Simulation summary

With transition-state theory on r2SCAN+rVV10, we obtain for one N2 molecule in a-As2Se3 (remark: not checked against measurements; a learned potential made the glass; uncertain by an order of magnitude or more; a real film may be far more permeable; in some cells one of the path's saddles is unconfirmed, so the barrier may be too low, or a lower path may be missing, or the top is approximate, as no saddle converged, or what the saddle joins is unconfirmed, or the barrier is only a lower bound for its path) a log10 of the permeability in mol/(m s Pa) (dilute gas, 25 °C, median over 5 cells) of -31.4, a log10 of the permeability in mol/(m s Pa) (dilute gas, 200 °C, median over 5 cells) of -25.2 and a log10 of the permeability in mol/(m s Pa) (dilute gas, 400 °C, median over 5 cells) of -21.9.

With rev-vdW-DF2, we obtain for RuF5* dissociation to RuF4* + F* on O/Ru(0001) with 9.8 O atoms/nm² (1.02 nm² surface supercell) (remark: this method missed its lab check on clean surfaces' barriers; it binds differently on the clean surface) an energy of the transition state less that on the clean surface, both relative to the gas of 2.89 eV.